{"compound": "PdAu3In", "space_group": "C2/c", "system": "Hg substituting for In, 1 in 6", "method": "r2SCAN+SOC", "remark": "doubtful: it includes the strain energy of another functional's geometry", "substitution energy [eV]": 0.81}
{"compound": "AgNCO", "space_group": "R-3", "system": "Ga(Ag) center, 1 in every 6 substituted", "method": "DFT (r2SCAN)", "remark": "doubtful: the cell isn't fully relaxed", "substitution energy [eV]": 0.37}
{"compound": "ScNiCu", "space_group": "I4mm", "system": "Pt substituting for Cu, 1 in 9", "method": "r2SCAN+rVV10", "substitution energy [eV]": -1.30}
{"compound": "TiCoSi4", "space_group": "R-3m", "system": "Ni(Si) center (6-fold site), 1 in every 16 substituted", "method": "hybrid DFT (HSE06)", "remark": "doubtful: it includes the strain energy of another functional's geometry", "substitution energy [eV]": 1.08}
{"compound": "Ti4O5", "space_group": "I4/m", "system": "Pb(Ti) center, 1 in every 16 substituted", "method": "r2SCAN+SOC", "remark": "doubtful: it includes the strain energy of another functional's geometry", "substitution energy [eV]": 6.63}
{"compound": "stannite-type Cu2HgGeS4", "system": "Nb(Hg) center, 1 in every 5 substituted", "method": "vdW-DF-C09", "remark": "doubtful: it includes the strain energy of another functional's geometry", "substitution energy [eV]": 0.18}
{"compound": "ordered SnS1.5Se0.5", "space_group": "P3m1", "system": "Cl(S) center (site 4 of 6), 1 in every 18 substituted", "method": "MACE-MPA-0+D3(BJ) (machine-learned potential)", "substitution energy [eV]": -0.38}
{"compound": "Y3GeTe2", "space_group": "C2/m", "system": "Hf(Y) center (site 2 of 2), 1 in every 18 substituted", "method": "DFT (r2SCAN)", "substitution energy [eV]": 2.12}
{"compound": "Sr2HfTiO6", "space_group": "C2/m", "system": "Sc(Ti) center, 1 in every 4 substituted", "method": "DFT (PBEsol)", "substitution energy [eV]": 1.97}
{"compound": "Sc2GaAl3N6", "space_group": "P4mm", "system": "Y(Sc) center (site 1 of 2), 1 in every 8 substituted", "method": "optB86b-vdW", "remark": "doubtful: it includes the strain energy of another functional's geometry", "substitution energy [eV]": 1.72}
{"compound": "full-Heusler MnCo2Sn", "system": "Mg(Sn) center, 1 in every 8 substituted", "method": "r2SCAN+rVV10", "substitution energy [eV]": 1.33}
{"compound": "EuAl3B4O12", "space_group": "R32", "system": "N(O) center (site 2 of 3), 1 in every 24 substituted", "method": "DFT (r2SCAN)", "remark": "doubtful: the reference from which the result counts may be unsound", "substitution energy [eV]": 4.81}
{"compound": "CdHg2Te3", "space_group": "Pmm2", "system": "I(Te) center (site 2 of 4), 1 in every 12 substituted", "method": "DFT (PBEsol)", "remark": "doubtful", "substitution energy [eV]": 0.01}
{"compound": "VTaCSi", "space_group": "P-3m1", "system": "O(C) center (next to 6 V), 1 in every 8 substituted", "method": "hybrid DFT (HSE06)", "substitution energy [eV]": -1.24}
{"compound": "HfSn4Se10", "space_group": "C2/m", "system": "As(Se) center (site 4 of 5), 1 in every 20 substituted", "method": "PET-OMat-S+D3(BJ) (machine-learned potential)", "substitution energy [eV]": 1.33}
{"compound": "CaPdSi", "space_group": "P21/c", "system": "Pt(Pd) center, 1 in every 8 substituted", "method": "DFT (r2SCAN)", "substitution energy [eV]": -0.70}